Computed values

| compound | theory | remark | breaking Ta-N bond distance at the TS [Å] | magnitude of the TS imaginary frequency with the slab atoms held fixed [cm-1] | net adsorbate charge at the transition state from Bader analysis [e] | zero-point energy correction to the forward activation energy [eV] |
|---|---|---|---|---|---|---|
| reaction Ta(N(CH3)2)3(NH2)* → Ta(N(CH3)2)3* + NH2* on N-terminated ε-TaN(10-11) | rev-vdW-DF2 | a much lower path may exist | 2.66 | 11 | 0.14 | -0.13 |